Calculated properties

Compound  Space group  Theory  Volume [Å³/atom]
rhombohedral Y3ZrIr8  R3m  r2SCAN  17.6